First-principles data

r2SCAN shifted to the HSE06 gap run on Na₂Cu₇O₂(SeO₃)₄Cl₄ in P1̄ finished: long-wavelength refractive index = 1.91, electronic part of the relative permittivity (εel) = 3.65, refractive index n (λ = 589 nm) = 1.98, Δn (long-wavelength limit) = 0.086, 589 nm birefringence = 0.113, νd = 15
r2SCAN run on ScPdAu in I4mm finished: Sc 3d orbital occupancy per atom = 1.8, barycentre of the filled part of the Sc 3d band referenced to the Fermi energy = -2.35 eV, Pd 4d orbital occupancy per atom = 9.4, barycentre of the filled part of the Pd 4d band referenced to the Fermi energy = -2.77 eV, Au 5d orbital occupancy per atom = 9.6, barycentre of the filled part of the Au 5d band referenced to the Fermi energy = -4.77 eV
r2SCAN+rVV10 run on K₂Ce₂PuSe₆ in C2/m finished: heat of formation = -1.89 eV atom⁻¹
r2SCAN run on CsBeMnS3 in Cmcm finished: calculated minimum direct energy gap = 0.44 eV
r2SCAN run on IrSbAs in P2₁/c finished: stiffness matrix element C46 = -27.8 GPa
r2SCAN+U+rVV10 run on KBiVBr₆ in P3̄1c finished: E above hull = 30 meV/atom, volumetric mass density = 4.27 g/cm3, DFT+SOC formation energy = -1.154 eV atom⁻¹
r2SCAN run on Cu5Au2Zn5 in C2/m finished: mean Cu Bader volume = 12.4 Å^3, mean Au Bader volume = 19.6 Å^3, mean Zn Bader volume = 12.0 Å^3
r2SCAN run on GdNi2B2C in I4/mmm finished: real permittivity ε′ at 633 nm = 2.7, imaginary permittivity ε″ at 633 nm = 19
HSE06 run on C₃HAg₂N₃O₃ in C2/c finished: calculated band gap = 3.67 eV
r2SCAN run on YAu₂Sb in R3m finished: Sb 5p orbital occupancy per atom = 3.8, barycentre of the filled part of the Sb 5p band referenced to the Fermi energy = -3.20 eV
HSE06 run on Li2AtBr in P3m1 finished: calculated minimum direct energy gap = 4.10 eV, calculated energy gap including spin-orbit interaction = 3.11 eV, calculated direct band gap with SOC = 3.11 eV
r2SCAN run on NbPd9Cu2 in P4/mmm finished: principal EFG component Vzz at the Nb site = -1.36 ×10²¹ V/m², ηQ(Nb) = 0.00, magnitude of CQ(Nb) = 10.5 MHz, highest ν_NQR(Nb) = 1.75 MHz, principal EFG component Vzz at the Cu site = 0.20 ×10²¹ V/m², ηQ(Cu) = 0.00
r2SCAN+rVV10 run on Li₂CeBr₆ in P3̄1m finished: E(VB) − E(VB−1) = 0.00 eV
r2SCAN run on La₃Ru₃Zn in P2₁/m finished: ρλ along the worst axis = 32.7 ×10⁻¹⁶ Ω m²
HSE06 run on Ag2F5 in P-1 finished: calculated band gap = 1.83 eV
r2SCAN run on La₅CuS₈ in I4̄ finished: mean net atomic charge of La from Bader analysis = 1.90 e, mean net atomic charge of Cu from Bader analysis = 0.59 e, mean net atomic charge of S from Bader analysis = -1.26 e
r2SCAN+rVV10 shifted to the HSE06 gap run on Ba₂(CN₂)Br₂ in C2/m finished: b-axis refractive index at 589 nm = 1.77, n (λ = 589 nm, E at 22° to c) = 1.78, refractive index at 589 nm for light polarized at 15° to a = 2.01
r2SCAN run on Pd4Cu3Al in I4/mmm finished: stiffness matrix element C11 = 288 GPa, stiffness matrix element C12 = 83.7 GPa, stiffness matrix element C13 = 156 GPa, stiffness matrix element C33 = 215 GPa, stiffness matrix element C44 = 98.4 GPa, stiffness matrix element C66 = 15.4 GPa
r2SCAN run on YB3O6 in Ibam finished: stiffness matrix element C44 = 113 GPa, stiffness matrix element C55 = 36.5 GPa, stiffness matrix element C66 = 31.3 GPa
r2SCAN run on Hf₄AlC₂Te in P6̄m2 finished: stiffness matrix element C11 = 282 GPa, stiffness matrix element C12 = 67.3 GPa, stiffness matrix element C13 = 81.3 GPa, stiffness matrix element C33 = 279 GPa, stiffness matrix element C44 = 114 GPa
r2SCAN run on Y5Co2B6 in R-3m finished: Y 4d projected DOS at the Fermi level (states/eV per Y atom) = 0.54, Co 3d projected DOS at the Fermi level (states/eV per Co atom) = 0.43, B 2p projected DOS at the Fermi level (states/eV per B atom) = 0.080
r2SCAN+SOC run on CHCl₃ in Pnma finished: spin splitting ΔEVB = 0.00 meV, α (VB spin splitting) = 0.00 eV Å, conduction-band spin splitting = 0.00 meV, spin-splitting coefficient αCB = 0.00 eV Å
r2SCAN run on EuMgCdTl in F4̄3m finished: heat of formation = -0.35 eV atom⁻¹
r2SCAN run on AgPdAuO4 in Imma finished: b-axis hole mass mh,b = 1.5 m₀, mh* (∥ a) = 2.0 m₀, mh* (∥ c) = 3.5 m₀
r2SCAN+rVV10 run on C₁₂H₁₂CuN₄O₄ in C2/c finished: N 2p orbital occupancy per atom = 3.9, barycentre of the filled part of the N 2p band referenced to the valence band edge Ev = -5.58 eV, H 1s orbital occupancy per atom = 0.6, barycentre of the filled part of the H 1s band referenced to the valence band edge Ev = -6.96 eV
r2SCAN run on CaZnGa in P-6m2 finished: calculated band gap = 0.00 eV
r2SCAN run on fluorite ZrO₂ finished: electron band mass = 1.00 m₀
r2SCAN run on Ba₂Si₃ in Cmcm finished: mean net atomic charge of Ba from Bader analysis = 1.10 e, mean net atomic charge of Si from Bader analysis = -0.73 e
r2SCAN+U run on LiNiPtO₄ in Imma finished: principal EFG component Vzz at the Li site = -0.054 ×10²¹ V/m², ηQ(Li) = 0.77, magnitude of CQ(Li) = 0.052 MHz, highest ν_NQR(Li) = 0.029 MHz, principal EFG component Vzz at the Ni site = -4.96 ×10²¹ V/m², ηQ(Ni) = 0.33
r2SCAN run on Sm₂AlGe₃ in Pnma finished: Sm 5d orbital occupancy per atom = 2.2, barycentre of the filled part of the Sm 5d band referenced to the Fermi energy = -2.70 eV, Al 3p orbital occupancy per atom = 1.9, barycentre of the filled part of the Al 3p band referenced to the Fermi energy = -4.63 eV, Ge 4s orbital occupancy per atom = 1.3, barycentre of the filled part of the Ge 4s band referenced to the Fermi energy = -8.90 eV
r2SCAN run on KNaLaTaO₅ in P4/nmm finished: bulk-to-shear modulus ratio = 2.06, longitudinal sound velocity = 4.88 km/s, S-wave velocity VS = 2.65 km/s, average elastic wave velocity vm = 2.95 km/s, ΘD = 353 K, minimum lattice contribution to the thermal conductivity = 0.91 W m⁻¹ K⁻¹
r2SCAN+U+rVV10 run on Cu₅IrCl₁₂ in C2/m finished: calculated band gap = 0.00 eV